Simulation summary

formula & system & method & remark & log10 of the reactive sticking probability at 300 °C, assuming no blocking by the layer \\
\hline
the reaction MoO2I2* → MoO2I* + I* on Mo(321) precovered with 10.8 H per nm² & 1.11 nm² cell & harmonic transition-state theory on optB88-vdW//rev-vdW-DF2 & the same calculation in rev-vdW-DF2 missed its lab check on clean surfaces' barriers; the layer rearranges into a higher form than its reference, and a lower one may exist; may be too fast, as any rise to the separated fragments isn't counted & 0.0 \\
the reaction Ir(cod)(Cp)* → Ir(cyclo[CCHCHCHCH])(cod)* + H* on Ir(111) precovered with 7.4 O per nm² & 1.61 nm² cell, cod: 1,5-cyclooctadiene & harmonic transition-state theory on RPBE//rev-vdW-DF2 & the barrier may be too high, as the path starts above the reactants' lowest state; any barrier to entering the layer is left out; may be too fast, as any rise to the separated fragments isn't counted & -16.7 \\